Computed values

compound; symmetry; theory; remark; BaZrO3–SrZrO3 mixing energy (I4/mcm endmembers as reference) [meV per atom]
ordered Ba0.5Sr0.5ZrO3; I-42m; MACE-MPA-0 (machine-learned potential); doubtful: the cell and its end members may not have kept one structure; 6.519